{"formula": "HfPd2Sc", "sg": "P4/mmm, #123", "xc": "r2SCAN", "plasma energy ħω_p [eV]": 6.16, "rms band velocity at the Fermi level [×10⁵ m/s]": 5.74, "ρλ [×10⁻¹⁶ Ω m²]": 7.73, "lowest plasma frequency ωp [eV]": 6.03, "largest principal plasma frequency [eV]": 6.40, "best-axis ρλ [×10⁻¹⁶ Ω m²]": 7.54}
{"formula": "CoNi2Ta", "sg": "Pmmn, #59", "xc": "r2SCAN", "unsigned quadrupole coupling constant (QCC) of Co [MHz]": 25.1, "highest nuclear quadrupole resonance frequency of cobalt [MHz]": 5.37, "electric field gradient (EFG) Vzz at nickel nuclei [×10²¹ V/m²]": -1.01, "Ni-site field-gradient asymmetry parameter": 0.78, "unsigned quadrupole coupling constant (QCC) of Ni [MHz]": 3.97, "highest nuclear quadrupole resonance frequency of nickel [MHz]": 2.17}